Calculated properties

## MoGeSi (P4/nmm)
r2SCAN meta-GGA results
crystallographic density D<sub>x</sub>: 7.26 g/cm^3
decomposition energy ΔE<sub>d</sub> (compound minus competing phases): -6 meV/atom
cohesive energy per atom: 5.04 eV atom⁻¹
density of states at the Fermi level: 0.12 per eV per atom

## RbNaNi2Rh2AlSi3 (P4mm)
r2SCAN+rVV10 results
mean atomic volume: 18.2 Å³ per atom

## LiSrAs (Pnma)
the study of doping limits (r2SCAN, against HSE06's band edges) results
p-type doping limit relative to the valence band maximum: -0.76 eV
E<sub>C</sub> − E<sub>F</sub> at the n-type doping limit: -0.08 eV

## LiCaLaWO<sub>6</sub> (Pc)
PBE0 results
computed minimum direct band gap: 5.70 eV
crystallographic density D<sub>x</sub>: 6.34 g/cm^3

## LaTiClF<sub>6</sub> (Pnma)
derived from HSE06, and from the study of self-trapping (r2SCAN, with the carrier's self-interaction removed), with any spin-orbit correction results
computed band gap (including any spin-orbit correction) minus the self-trapped electron level depth: 1.75 eV

## CuTa2Se4 (Pmn21)
r2SCAN meta-GGA results
shear elastic modulus: 42 GPa
E-modulus: 108 GPa

## Hf<sub>5</sub>Rh<sub>2</sub>B<sub>12</sub> (R-3m), element: Rh
r2SCAN meta-GGA results
surface energy of the most stable facet and termination: 1.92 J m-2
WF of the most easily formed facet in its most stable termination: 5.25 eV
Rh fraction of the lowest-energy surface in top view: 90 %

## Ta<sub>7</sub>W (Im-3m)
r2SCAN+rVV10 results
weighted surface energy γ̄ (Wulff shape): 3.12 J m-2
percentage of total facet area from the dominant form in the equilibrium morphology: 50 %
flatness of the Wulff construction: 1
elongation of the Wulff shape: 1
sphericity Ψ of the equilibrium particle shape: 0.97
formation energy of a 5 nm nanoparticle: 0.408 eV atom⁻¹

## Al<sub>3</sub>O<sub>3</sub>(PO<sub>4</sub>) (R3m)
r2SCAN meta-GGA results
shear elastic modulus: 95.8 GPa
E-modulus: 246 GPa

## YSb<sub>3</sub>Se<sub>6</sub> (P2<sub>1</sub>/m)
HSE06 hybrid DFT results
computed minimum direct band gap: 1.06 eV
computed SOC-corrected band gap: 0.94 eV

## Ni5AlPb2 (I4/mmm)
r2SCAN meta-GGA results
remark: the magnetic order is undecided
max. atomic moment: 0.46 μ_B
μ<sub>0M</sub>: 0.00 T
spin polarization ratio at the Fermi energy (absolute value): 0.00 %
energy of the lowest non-ferromagnetic order relative to the ferromagnetic state: -0.9 meV per magnetic atom

## La<sub>16</sub>Rh<sub>15</sub>In<sub>8</sub>B (Imm2)
DFT (PBEsol) results
bulk elastic modulus: 86 GPa